{"formula": "MgMnGe2O6", "sg": "C2/c", "case": "(010) surface, MgO2 termination above MnGe2O2, from the bulk band edges", "xc": "r2SCAN+U", "conduction band minimum below the vacuum level [eV]": 3.86}
{"formula": "CdZnSe2", "sg": "I-42d", "case": "Li on Cd's site", "xc": "DFT-HSE06", "remark": "further charges may be stable", "(1+/1−) level relative to the valence band maximum [eV]": 0.07, "(1+/1−) level's depth below the conduction band minimum [eV]": 1.83}
{"formula": "chalcopyrite AgInSe2", "sg": "I-42d", "case": "Yb on Ag's site, in the growth that favours it most", "xc": "r2SCAN+rVV10 with HSE06 band edges", "remark": "further charges may be stable", "formation energy at the VBM for charge state +2 [eV]": 0.45, "formation energy at the VBM for charge state +1 [eV]": 0.32}
{"formula": "PtS-type PtO", "case": "(110) surface, a half-occupied layer of O termination above Pt", "xc": "DFT-r2SCAN", "electron work function [eV]": 6.19}
{"formula": "Cd4TeSe2S", "sg": "I-42m", "case": "substitutional fluorine on the tellurium site (F_Te), in the growth environment that most promotes this defect", "xc": "r2SCAN+rVV10 with HSE06 band edges", "remark": "further charges may be stable", "formation energy at the VBM for charge state +1 [eV]": 0.05, "formation energy at the VBM for charge state -1 [eV]": 3.02}
{"formula": "Cu2Ga2SeS3", "sg": "C2", "case": "substitutional fluorine on the sulfur site (F_S), Wyckoff site 4c, atomic coordinates 0.25, 0.24, 0.25", "xc": "r2SCAN with HSE06 band edges", "(1+/1−) level relative to the valence band maximum [eV]": 1.27, "(1+/1−) level's depth below the conduction band minimum [eV]": 0.66}
{"formula": "baddeleyite-type TiO2", "case": "substitutional gallium on the titanium site (Ga_Ti)", "xc": "r2SCAN with HSE06 band edges", "(1+/0) level relative to the valence band maximum [eV]": 0.40, "(1+/0) level's depth below the conduction band minimum [eV]": 3.44, "(0/1−) level relative to the valence band maximum [eV]": 0.44, "(0/1−) level's depth below the conduction band minimum [eV]": 3.40}
{"formula": "ferroelectric LiNbO3", "sg": "R3c", "case": "substitutional gallium on the lithium site (Ga_Li), in the growth environment that most promotes this defect", "xc": "r2SCAN with HSE06 band edges", "remark": "further charges may be stable", "defect formation energy E^f for a mid-gap Fermi level [eV]": -2.45}
{"formula": "CaPtSi3", "sg": "I4mm", "case": "(001) surface, ending in half a plane of Ca over Si", "xc": "DFT-r2SCAN", "electron work function [eV]": 3.26}
{"formula": "Sc2ZrN", "sg": "Immm", "case": "(011) surface, Sc termination above N and, on the other side, Zr termination above Sc", "xc": "DFT-r2SCAN", "mean E_surf [J/m2]": 1.66, "average tensile surface stress (τ11 + τ22)/2 [N/m]": 1.7}
{"formula": "Ag2PdP2O7", "sg": "C2/c", "case": "(20-1) surface, a half-occupied layer of PdO2 termination above O, from the bulk band edges", "xc": "DFT-HSE06", "conduction band minimum below the vacuum level [eV]": 4.94}
{"formula": "orthorhombic Cu2GeSe3", "sg": "Imm2", "case": "As as a dilute alloying solute", "xc": "DFT-r2SCAN", "remark": "it replaces Se", "enthalpy of solution at saturation [eV]": 0.03, "misfit volume ΔV [Å³ per solute atom]": -3.3}
{"formula": "NiO", "sg": "Fm-3m", "case": "(110) surface, NiO termination above NiO", "xc": "r2SCAN+U", "vertical relaxation of surface nickel (negative towards the centre of the slab) [Å]": -0.10, "vertical relaxation of surface oxygen (negative towards the centre of the slab) [Å]": -0.08}
{"formula": "defect chalcopyrite CdAl2Te4", "xc": "r2SCAN+rVV10 with HSE06 band edges", "p-type Fermi-level pinning energy relative to the valence band maximum [eV]": 0.47, "n-type Fermi-level limit below the conduction band edge [eV]": 0.56}
{"formula": "stannite Ag2ZnSnS4", "case": "zinc vacancy (V_Zn)", "xc": "r2SCAN with HSE06 band edges", "remark": "further charges may be stable", "no. of unpaired e⁻ (charge 0)": 2, "no. of unpaired e⁻ (charge -1)": 1, "no. of unpaired e⁻ (charge -2)": 0.00}
{"formula": "SnGeS3", "sg": "P21/c", "case": "(010) surface, S termination above Sn, from the bulk band edges", "xc": "r2SCAN+rVV10", "conduction band minimum below the vacuum level [eV]": 4.03}